Computed values

compound, symmetry, case, functional, remark, surface energy [J m⁻²]
Sn15CH64, P1, (100) surface, r2SCAN+rVV10, -, 0.09
Sc4BiS2, Cmcm, (130) surface, r2SCAN meta-GGA, -, 0.73
(001) O9 Pb3 Ti2 Zr1 surface, Pmm2, -, r2SCAN meta-GGA, may be polar, 1.38
(112) Ir1 Ti1 Zr1 surface, Pnma, -, r2SCAN meta-GGA, -, 2.06
Nb3B2, P4/mbm, (210) surface, GGA-PBEsol, -, 3.51
Na3AlP2, Ibam, (010) surface, r2SCAN meta-GGA, -, 0.37
(10-12) Cu4 In1 Mn1 surface, P6_3mc, -, r2SCAN meta-GGA, -, 1.55
(0001) Hg1 Sb2 surface, P-3m1, -, r2SCAN+rVV10, -, 0.44
(021) hafnium dioxide surface, Pbcn, -, r2SCAN meta-GGA, -, 1.61
GdCu4Hg, F-43m, (210) surface, r2SCAN meta-GGA, -, 1.53
(201) brannerite-type cadmium metavanadate surface, -, -, r2SCAN+rVV10, -, 0.87
Fe4Al3Ge, P4/mmm, (104) surface, r2SCAN meta-GGA, -, 1.54
(331) ordered In0.75Ga0.25P surface, P-43m, -, r2SCAN meta-GGA, may be polar, 0.93
Sc2TiPt3, P4/mmm, (111) surface, r2SCAN meta-GGA, -, 1.40
(301) In6 Ni4 Y1 surface, I-42m, no spin, r2SCAN meta-GGA, -, 1.30
(102) Ge2 Pt1 Y3 surface, Pnma, -, r2SCAN meta-GGA, -, 1.26
(100) Ag3 Ge3 P6 Sn2 surface, I-43m, -, r2SCAN meta-GGA, -, 0.85
(114) Ag3 Al8 Cu4 Li1 Te16 surface, I-4, -, r2SCAN meta-GGA, -, 0.41
(231) Fe4 Si1 surface, I4/m, -, r2SCAN meta-GGA, -, 2.24
(101) Se2 Te1 Zn3 surface, Cc, -, r2SCAN+rVV10, -, 0.50
Rb2ZrO3, Pnma, (021) surface, r2SCAN+rVV10, -, 0.69
(131) La3 N2 surface, C2/m, -, r2SCAN+rVV10, -, 0.77
(110) Cu23 Sn6 surface, Fm-3m, -, r2SCAN meta-GGA, -, 1.11
Aurivillius-phase SrBi2Ta2O9, Cmc21, (311) surface, r2SCAN meta-GGA, -, 1.01